Calculations on wurtzite Al0.75Sc0.25N alloyed with Y at 16.7% of the cation sites ((0001) thin film under -1% biaxial strain, one quasirandom Al28Sc12Y8N48 supercell) with r2SCAN+rVV10 yield a volume per cation site of 24.43 Å^3, an axial ratio c/a of 1.544, a ⟨u⟩ of 0.3940 and an average in-plane normal stress, (σ1 + σ2)/2, tension positive of -2.5 GPa. Calculations on Ti-doped polar orthorhombic HfO2 (Pca2₁) with Ti on 6.25% of cation sites ((111) film, +3% biaxial strain, Hf30Ti2O64 SQS cell, homogeneous polarization switching via Pbcm with O crossing the cation planes) with r2SCAN+rVV10 yield a V/N_cation at the transition state of 33.37 Å^3 and a calculated VBM–CBM gap (at the transition state) of 3.3 eV. With r2SCAN+rVV10, we obtain for wurtzite AlN alloyed with La at 33.3% of the cation sites (zero external stress, random alloy modelled by one Al32La16N48 SQS) a volume per cation site of 26.68 Å^3, an axial ratio c/a of 1.599 and a ⟨u⟩ of 0.3830. Calculations on Bi-substituted polar orthorhombic ZrO2 with Bi on 12.5% of cation sites and 3.12% of the O sites vacant to compensate it (fully relaxed, one Zr28Bi4O62 SQS, lowest unconstrained polarization switching pathway found for 32 f.u.) with r2SCAN+rVV10 yield a V/N_cation at the transition state of 34.66 Å^3 and a calculated VBM–CBM gap (at the transition state) of 2.9 eV. Calculations on Sb-substituted polar orthorhombic HfO2 with Sb on 18.8% of cation sites and 4.69% of the O sites vacant to compensate it (σ = 0, Hf26Sb6O61 SQS (one configuration), homogeneous P reversal through Pbcm, O anions traversing the metal planes) with r2SCAN+rVV10 yield a V/N_cation at the transition state of 33.48 Å^3 and a calculated VBM–CBM gap (at the transition state) of 2.0 eV. Calculations on monoclinic (P21/c) ZrO2 with Ga on 6.25% of the cation sites and compensating vacancies on 1.56% of the O sites (clamped to the polar phase's (001) plane at +3% biaxial strain, in its own lowest orientation, one quasi-random Zr30Ga2O63 cell) with r2SCAN+rVV10 yield a volume per cation site of 35.50 Å^3 and an average in-plane normal stress, (σ1 + σ2)/2, tension positive of 3.9 GPa. Calculations on Mg-substituted polar orthorhombic ZrO2 with Mg on 3.12% of cation sites and 1.56% of the O sites vacant to compensate it ((111) epitaxial film, biaxial strain of +1%, alloy modelled by one Zr31MgO63 SQS, spatially uniform switching where the spacer layers turn polar and the polar layers turn into spacers) with r2SCAN+rVV10 yield a V/N_cation at the transition state of 34.23 Å^3 and a calculated VBM–CBM gap (at the transition state) of 4.3 eV. With r2SCAN+rVV10, we obtain for Ti-doped antipolar orthorhombic Pbca ZrO2 with 6.25% of the cation sites occupied by Ti (in-plane lattice fixed to the polar phase's (001) plane at -2% biaxial strain, most stable orientation of this phase, one Zr30Ti2O64 special quasirandom structure) a volume per cation site of 33.40 Å^3 and an average in-plane normal stress, (σ1 + σ2)/2, tension positive of 1.1 GPa. With r2SCAN+rVV10, we obtain for cation–anion co-doped tetragonal HfO2 (P42/nmc) with Y on 6.25% of cation sites and F on 3.12% of anion sites (zero external stress, random alloy modelled by one Hf30Y2O62F2 SQS) (remark: the tetragonal cell is distorted, and is tetragonal only on average; the atoms moved further after the cell was relaxed, which leaves some stress) a volume per cation site of 33.41 Å^3. With r2SCAN+rVV10, we obtain for polar orthorhombic (Pca21) ZrO2 with Y on 6.25% of the cation sites and compensating vacancies on 1.56% of the O sites ((111) film at +1% biaxial strain, one quasi-random Zr30Y2O63 cell, lowest unconstrained path found for polarization reversal in 32 formula units) a V/N_cation at the transition state of 34.47 Å^3 and a calculated VBM–CBM gap (at the transition state) of 4.0 eV. With r2SCAN+rVV10, we obtain for antipolar orthorhombic (Pbca) ZrO2 with Y on 12.5% of the cation sites and compensating vacancies on 3.12% of the O sites, with the dopants filling adjacent cation planes in turn, normal to the polar phase's b axis (Zr28Y4O62 periodic cell, no epitaxial constraint, relaxed lattice) a volume per cation site of 34.29 Å^3. With r2SCAN+rVV10, we obtain for polar orthorhombic (Pca21) ZrO2 with In on 6.25% of the cation sites and compensating vacancies on 1.56% of the O sites ((111) film at 0% biaxial strain, one quasi-random Zr30In2O63 cell) a volume per cation site of 34.07 Å^3, a d_polar, anion average, referenced to fluorite sites of 0.267 Å and an average in-plane normal stress, (σ1 + σ2)/2, tension positive of 0.1 GPa. With r2SCAN+rVV10, we obtain for rock-salt GaN co-doped with 8.33 at.% Zn and 8.33 at.% Si (cation basis) (zero external stress, random alloy modelled by one Ga40Zn4Si4N48 SQS) a volume per cation site of 18.46 Å^3. Calculations on P21/c Hf0.5Zr0.5O2 with 6.25% of the cations replaced by Gd, charge-balanced by O vacancies at 1.56% site concentration (in-plane lattice fixed to the polar phase's (001) plane at +1% biaxial strain, most stable orientation of this phase, one Hf15Zr15Gd2O63 special quasirandom structure) with r2SCAN+rVV10 yield a volume per cation site of 35.33 Å^3 and an average in-plane normal stress, (σ1 + σ2)/2, tension positive of 2.8 GPa. Calculations on La-substituted polar orthorhombic Hf0.5Zr0.5O2 with La on 6.25% of cation sites and 1.56% of the O sites vacant to compensate it (in-plane lattice fixed to the polar phase's (111) plane at +3% biaxial strain, most stable orientation of this phase, one Hf15Zr15La2O63 special quasirandom structure) with r2SCAN+rVV10 yield a volume per cation site of 35.27 Å^3 and an average in-plane normal stress, (σ1 + σ2)/2, tension positive of 7.8 GPa. With r2SCAN+rVV10, we obtain for tetragonal (P42/nmc) ZrO2 with Zn on 9.38% of the cation sites and compensating vacancies on 4.69% of the O sites (stress-free, one quasi-random Zr29Zn3O61 cell) (remark: the tetragonal cell is distorted, and is tetragonal only on average) a volume per cation site of 33.47 Å^3. With r2SCAN+rVV10, we obtain for polar orthorhombic (Pca21) ZrO2 with Ge on 6.25% of the cation sites ((111) film at +1% biaxial strain, one quasi-random Zr30Ge2O64 cell, uniform polarization reversal with the polar and spacer layers swapping roles) a V/N_cation at the transition state of 34.05 Å^3 and a calculated VBM–CBM gap (at the transition state) of 4.5 eV. With r2SCAN+rVV10, we obtain for t-phase HfO2 (space group P42/nmc) with 9.38 cation% Ce (zero external stress, random alloy modelled by one Hf29Ce3O64 SQS) a volume per cation site of 33.59 Å^3. With r2SCAN+rVV10, we obtain for polar orthorhombic (Pca21) ZrO2 with Si on 3.12% of the cation sites (stress-free, one quasi-random Zr31SiO64 cell, lowest unconstrained path found for polarization reversal in 32 formula units) a V/N_cation at the transition state of 33.91 Å^3 and a calculated VBM–CBM gap (at the transition state) of 4.4 eV. Calculations on rock salt AlN with Er on 8.33% of the cation sites (stress-free, one quasi-random Al44Er4N48 cell) with r2SCAN+rVV10 yield a volume per cation site of 17.58 Å^3. With r2SCAN+rVV10, we obtain for wurtzite GaN with Er on 16.7% of the cation sites (stress-free, one quasi-random Ga40Er8N48 cell, lowest unconstrained path found for polarization reversal in 48 formula units) (remark: 4f levels left out) a V/N_cation at the transition state of 24.85 Å^3, a transition-state c/a ratio of 1.603 and a calculated VBM–CBM gap (at the transition state) of 2.0 eV. With r2SCAN+rVV10, we obtain for Sr-doped tetragonal (P42/nmc) ZrO2 with Sr on 3.12% of cation sites and compensating vacancies on 1.56% of O sites (in-plane lattice fixed to the polar phase's (001) plane at -2% biaxial strain, most stable orientation of this phase, one Zr31SrO63 special quasirandom structure) a volume per cation site of 33.56 Å^3 and an average in-plane normal stress, (σ1 + σ2)/2, tension positive of -3.3 GPa. With r2SCAN+rVV10, we obtain for wurtzite GaN with La on 16.7% of the cation sites ((0001) film at -3% biaxial strain, one quasi-random Ga40La8N48 cell, lowest unconstrained path found for polarization reversal in 48 formula units) a V/N_cation at the transition state of 24.64 Å^3, a transition-state c/a ratio of 1.714 and a calculated VBM–CBM gap (at the transition state) of 1.5 eV. Calculations on t-phase ZrO2 (space group P42/nmc) with 3.12 cation% Ce (zero external stress, random alloy modelled by one Zr31CeO64 SQS) with r2SCAN+rVV10 yield a volume per cation site of 33.78 Å^3.